Calculated properties

compound & system & theory & remark & result \\
\hline
m-Hf$_{0.5}$Zr$_{0.5}$O$_{2}$ ($\bar{1}$11) slab in vacuum (P21/c, 6 cation layers) & Hf and Zr in alternate planes, bare, doped with 1 Ge for Hf per 44 Å² cell, dopants in the outermost cation layer & PBEsol on r²SCAN+rVV10 geometries & not checked against measurements & E$_{sol}$ (from rutile GeO$_{2}$, releasing m-HfO$_{2}$) 0.480 eV per Ge; change in vacuum-level offset upon doping (face nearer the dopants minus far face) -0.17 eV \\
unsupported (101) nanosheet comprising 6 cationic layers of t-ZrO$_{2}$ (P42/nmc) & indexed on a 3.6 × 3.6 × 5.2 Å cell, bare, doped with 1 Ge for Zr per 45 Å² cell, dopants in the second cation layer & r²SCAN+rVV10 & not checked against measurements & E$_{sol}$ (from rutile GeO$_{2}$, releasing m-ZrO$_{2}$) 0.219 eV per Ge; change in vacuum-level offset upon doping (face nearer the dopants minus far face) -0.22 eV \\